Calculated properties

## triclinic C$_{14}$H$_{13}$IN$_{2}$O$_{3}$ (No. 2)
r2SCAN+rVV10 shifted to the HSE06 gap results
index of refraction at 589 nm along a principal axis tilted 32° from b: 1.69
RI at 589 nm (vibration direction 39° from a): 1.95
refractive index at 30° from [001] at a wavelength of 589 nm: 2.40